At the RPBE level, a single tungsten adatom on tungsten (110) with germanium on a quarter of the top-layer lattice sites (remark: not checked against measurements; the added element's arrangement is assumed) shows an activation energy for adatom hopping along the easiest direction of 0.988 eV and an adatom–substrate atom exchange barrier of 0.185 eV. At the PBEsol level, a single adatom of Mo on Cu(111) with one quarter of its top-layer sites taken by Pd (remark: not checked against measurements; the added element's arrangement is assumed) shows an activation energy for adatom hopping along the easiest direction of 0.126 eV. According to RPBE, a single ruthenium adatom on molybdenum (110) subjected to 1.5% in-plane biaxial compression (remark: not checked against measurements) has an activation energy for adatom hopping along the easiest direction of 0.700 eV.